Computed values

compound  space group  system  method  remark  result
bare Si0.5Ge0.5(100), with buckled dimers (p(2×2))  -  surface Si atom (bonded to Si and 2 Ge, and to O of the adsorbate; 4.2 Å below the adsorbate-free surface's top heavy atom) beside reacted RuO4 (split into ORu (on Ge and Si), 2 × O (on Ge and Si) and O (on Si)), coverage 0.82 per nm²  r²SCAN on r²SCAN+rVV10 geometries  one random arrangement of the alloy; other products may be lower  ground-state Bader charge of Si 1.05 e; Si Bader charge (core-hole state, incl. hole charge) 0.19 e
o-hafnia  Pca21, No. 29  W-on-Hf substitution (W_{Hf}), N↑ − N↓ equivalent to 3 μB at q = -1 and 2 μB at q = -2  DFT-r2SCAN  one charge is never the lowest (negative U); from an extrapolated curve; such values missed their lab check  ΔE_rel at q = -2, initial geometry q = -1 1.13 eV; S (q = -2, from the q = -1 geometry) 43